DFT results

crystal  space group  functional  largest single-site spin moment (m_max) [Bohr magnetons]
monoclinic KNaMnSb  P2_1/m, no. 11  DFT-PBE  3.660